Computed values

crystal, system, functional, remark, share of the named motion in the band [%]
H-terminated Si(110) (apart from the reaction site), "band of the bend of SiH bonded to Ge and two Si (mixed with the bend of SiH bonded to three Si; 2 modes per cell) beside the reacting site before the step SiH2Cl2(g) → SiH2Cl* + Cl* (at two bonded surface atoms (bare Si and bare Ge)), cell covering 1.3 square nanometres", r2SCAN+rVV10, -, 69
α-cristobalite SiO2(101) surface with 4.9 single silanol groups per nm², "band of the twist of CH2 bonded to C and O (the higher in wavenumber of 2 such; one mode per cell) at the reacting site after the step O-HfCl3* + glycol → O-HfCl2(OCH2CH2OH)* + HCl (earlier: HfCl4 binds at O-H and loses Cl as HCl), cell covering 1.6 square nanometres", r2SCAN+rVV10, the product may have lower forms, 78
β-Si3N4(0001) with 6.0 NH2 and 6.0 NH per nm², "band of the skeletal bend at CH bonded to two C and Ru (mixed with the bend of CH bonded to two C and Ru; skeletal bend at Ru bonded to five C and N; the higher in wavenumber of 2 such; 2 modes per cell) at the reacting site after the step N-H* + RuCp2 → N-Ru(C5H5)* + CpH, 1.5 nm² cell", r2SCAN+rVV10, the product may have lower forms, 44